* missing In atom with H added, near the boundary of amorphous HfO2 on amorphous In2O3, 3.0 Å into the a-In2O3 from interface 1: HISS (remark: one site in one model; a metastable level in HSE06; includes a wider rearrangement of the stack; the same calculation in HSE06 missed its lab check) Fermi level above the amorphous In2O3 VBM at which charge states +1 and 0 have equal formation energy 1.09 eV, Fermi level above the amorphous In2O3 VBM at which charge states 0 and -1 have equal formation energy 1.38 eV